Within PET-OMat-S (machine-learned potential), AsFHg2 (P-6m2, No. 187) ((0001)-plane biaxial strain: +1.5%, cell clamped out of plane) is found to have an energy relative to the unstrained structure of 3.124 meV atom⁻¹ and a mean biaxial stress (tension positive) of 1.366 GPa.
Within r²SCAN, CuCd intermetallic (Pm-3m, No. 221) (+1.5% (001) biaxial strain) (remark: doubtful) is found to have an energy relative to the unstrained structure of 1.852 meV atom⁻¹.
IGZO (R3m, No. 160) (uniaxially strained by +1% along [11-20], zero transverse strain) was studied in SevenNet-l3i5 (machine-learned potential), where its energy relative to the unstrained structure equals 0.847 meV atom⁻¹ and its tension-positive uniaxial stress equals 2.211 GPa.
P2S6Zr (Fdd2, No. 43) (-2.4% (100) biaxial strain) was studied in PET-MAD-S 1.6 (machine-learned potential), where its energy relative to the unstrained structure equals 3.908 meV atom⁻¹ and its mean biaxial stress (tension positive) equals -0.934 GPa.
Ca3MgF8 (Cmmm) (-2% biaxial strain in the (010) plane) was studied in PBEsol, where its energy relative to the unstrained structure equals 6.791 meV atom⁻¹ and its mean biaxial stress (tension positive) equals -4.407 GPa.
Within PBE, zirconium titanate (P21/m, No. 11) (-1.5% (100) biaxial strain) is found to have an energy relative to the unstrained structure of 5.275 meV atom⁻¹ and a mean biaxial stress (tension positive) of -5.059 GPa.
t-lanthanum vanadate ((100)-plane biaxial strain: +2%, cell clamped out of plane) was studied in PET-OMat-S (machine-learned potential), where its energy relative to the unstrained structure equals 10.62 meV atom⁻¹ and its mean biaxial stress (tension positive) equals 5.137 GPa.
NbPS4 (I-4, No. 82) ((001)-plane biaxial strain: +2%, cell clamped out of plane) was studied in PBEsol, where its energy relative to the unstrained structure equals 1.363 meV atom⁻¹ and its mean biaxial stress (tension positive) equals 0.422 GPa.
chromium iron cobalt nitride (CrFeCo2N4) (Cm, No. 8) (-1.5% (001) biaxial strain) was studied in MACE-MPA-0 (machine-learned potential), where its energy relative to the unstrained structure equals 1.965 meV atom⁻¹ and its mean biaxial stress (tension positive) equals -2.127 GPa.
Within PBEsol, lithium tantalum niobium oxide (Li2TaNbO6) (R-3, No. 148) (uniaxially strained by -1% along [11-20]) is found to have an energy relative to the unstrained structure of 0.855 meV atom⁻¹ and a tension-positive uniaxial stress of -2.208 GPa.
Within CHGNet 0.3.0 (machine-learned potential), platinum vanadium silicide (PtVSi) (P63/mmc, No. 194) (+0.75% (0001) biaxial strain) is found to have an energy relative to the unstrained structure of 0.408 meV atom⁻¹ and a mean biaxial stress (tension positive) of 0.628 GPa.
Within PBE, lanthanum bismuth antimonide (La4BiSb3) (Pm-3m, No. 221) (uniaxially strained by -0.75% along [001]) is found to have an energy relative to the unstrained structure of 0.769 meV atom⁻¹ and a tension-positive uniaxial stress of -0.874 GPa.
RhCo intermetallic (P-6m2, No. 187) ((0001)-plane biaxial strain: +2%, cell clamped out of plane) was studied in PET-OMat-S (machine-learned potential), where its energy relative to the unstrained structure equals 12.05 meV atom⁻¹ and its mean biaxial stress (tension positive) equals 7.521 GPa.
cubic lutetium dihydride (-0.5% (111) biaxial strain) was studied in CHGNet 0.3.0 (machine-learned potential), where its energy relative to the unstrained structure equals 0.184 meV atom⁻¹ and its mean biaxial stress (tension positive) equals -0.549 GPa.
magnesium yttrium telluride (MgY2Te4) (P-6m2, No. 187) ((0001)-plane biaxial strain: +2%, cell clamped out of plane) was studied in MACE-MPA-0 (machine-learned potential), where its energy relative to the unstrained structure equals 6.752 meV atom⁻¹ and its mean biaxial stress (tension positive) equals 1.266 GPa.
Bi2O2Se (I4/mmm) (+2.4% biaxial strain in the (110) plane) was studied in PET-OMAD-S (machine-learned potential), where its energy relative to the unstrained structure equals 9.359 meV atom⁻¹ and its mean biaxial stress (tension positive) equals 3.292 GPa.
Within GFN1-xTB (tight binding), Mo3S6Se2W (P3m1, No. 156) (+1.5% (0001) biaxial strain) (remark: doubtful: it relaxed to a cell whose proportions differ from the given one's by over 8%) is found to have an energy relative to the unstrained structure of 4.689 meV atom⁻¹ and a mean biaxial stress (tension positive) of 2.713 GPa.
Within PBEsol, fergusonite lanthanum niobate (C2/c, No. 15) (-0.5% (010) biaxial strain) is found to have an energy relative to the unstrained structure of 0.615 meV atom⁻¹ and a mean biaxial stress (tension positive) of -1.357 GPa.
Within PBE+D3(BJ), SnSSe (P63mc) (+0.75% biaxial strain in the (0001) plane) is found to have an energy relative to the unstrained structure of 1.075 meV atom⁻¹ and a mean biaxial stress (tension positive) of 0.964 GPa.
Within EAM (force field), CoPt2Ni intermetallic (P3m1, No. 156) (-1.5% (0001) biaxial strain) is found to have an energy relative to the unstrained structure of 6.321 meV atom⁻¹ and a mean biaxial stress (tension positive) of -5.311 GPa.
Within PBE+D3, ZnSiN2 (P3m1) (+1.2% biaxial strain in the (0001) plane) is found to have an energy relative to the unstrained structure of 3.531 meV atom⁻¹ and a mean biaxial stress (tension positive) of 4.468 GPa.
magnesium sulfide (P63mc, No. 186) (uniaxially strained by -1.5% along [1-100], zero transverse strain) was studied in MACE-MPA-0 (machine-learned potential), where its energy relative to the unstrained structure equals 1.384 meV atom⁻¹ and its tension-positive uniaxial stress equals -1.280 GPa.
Ga3AlP4 (Cm) (+1% biaxial strain in the (010) plane) was studied in SevenNet-0 (machine-learned potential), where its energy relative to the unstrained structure equals 1.572 meV atom⁻¹ and its mean biaxial stress (tension positive) equals 1.217 GPa.
strontium titanate (Amm2, No. 38) (uniaxially strained by +0.8% along [100]) was studied in PBEsol, where its energy relative to the unstrained structure equals 0.578 meV atom⁻¹ and its tension-positive uniaxial stress equals 2.159 GPa.